Simulation summary

* MgZnO2 (R3m), (0001) plane strained biaxially by +2.4%, remaining dimensions unchanged: PET-OMAD-S (machine-learned potential) ΔE vs. the undeformed cell 12.56 meV atom⁻¹, average in-plane stress (tensile positive) 6.726 GPa
* wurtzite GaSb (P63mc), +0.5% biaxial strain in the (0001) plane: PET-OMAD-S+D3(BJ) (machine-learned potential) ΔE vs. the undeformed cell 0.524 meV atom⁻¹, average in-plane stress (tensile positive) 0.593 GPa
* TaNbN2 (C2), (010)-plane biaxial strain: +0.5%: PET-MAD-S 1.6 (machine-learned potential) ΔE vs. the undeformed cell 0.909 meV atom⁻¹, average in-plane stress (tensile positive) 2.590 GPa
* Ga5As4Sb (R3m), uniaxial strain ∥ [0001]: -1.2%: PET-OMat-S (machine-learned potential) ΔE vs. the undeformed cell 1.271 meV atom⁻¹, applied uniaxial stress (σ > 0 for tension) -1.323 GPa
* Ba3ZrTi2O9 (Amm2), +2% biaxial strain in the (001) plane: PET-OMAD-S (machine-learned potential) ΔE vs. the undeformed cell 10.50 meV atom⁻¹, average in-plane stress (tensile positive) 6.080 GPa
* SrPbZrTiO6 (F-43m), (001)-plane biaxial strain: +1.2%: PET-OMat-S+D3(BJ) (machine-learned potential) ΔE vs. the undeformed cell 4.003 meV atom⁻¹, average in-plane stress (tensile positive) 3.941 GPa
* GeSiO4 (I-4), (110)-plane biaxial strain: +1.5%: DFT (PBE) ΔE vs. the undeformed cell 1.351 meV atom⁻¹, average in-plane stress (tensile positive) 1.069 GPa
* Hf3Co4Ni2Si6 (F222), +0.5% biaxial strain in the (001) plane: SevenNet-0 (machine-learned potential) ΔE vs. the undeformed cell 0.534 meV atom⁻¹, average in-plane stress (tensile positive) 1.270 GPa
* orthorhombic barium orthosilicate (Pnma), (010)-plane biaxial strain: +0.75%: DFT (PBEsol) ΔE vs. the undeformed cell 0.662 meV atom⁻¹, average in-plane stress (tensile positive) 1.093 GPa
* NaSnN (P63mc), -3% uniaxial strain along [0001]: DFT (PBEsol) ΔE vs. the undeformed cell 4.620 meV atom⁻¹, applied uniaxial stress (σ > 0 for tension) -2.779 GPa
* Cs3BiSbBr9 (P3m1), under +3.38% shear between [11-20] and [1-100]: r2SCAN+D3(BJ) ΔE vs. the undeformed cell 0.974 meV atom⁻¹, stress in shear 0.235 GPa
* HfO2 (Pca21), +3% biaxial strain in the (001) plane: DFT-LDA ΔE vs. the undeformed cell 28.18 meV atom⁻¹, average in-plane stress (tensile positive) 13.40 GPa
* Mo2S3Te (P3m1), -4.5% biaxial strain in the (0001) plane: PET-OMat-S+D3(BJ) (machine-learned potential) ΔE vs. the undeformed cell 56.52 meV atom⁻¹, average in-plane stress (tensile positive) -11.54 GPa
* Ti3CuAl2 (P2/m), (001)-plane biaxial strain: +2%: MACE-MPA-0 (machine-learned potential) ΔE vs. the undeformed cell 9.490 meV atom⁻¹, average in-plane stress (tensile positive) 4.709 GPa
* AlGaMgO4 (R3m), (11-20)-plane biaxial strain: +1.2%: PET-MAD-S 1.6 (machine-learned potential) ΔE vs. the undeformed cell 2.307 meV atom⁻¹, average in-plane stress (tensile positive) 2.974 GPa
* TiNbAl6 (C2/m), (100)-plane biaxial strain: -3.6%: PET-MAD-S 1.6 (machine-learned potential) ΔE vs. the undeformed cell 36.83 meV atom⁻¹, average in-plane stress (tensile positive) -11.54 GPa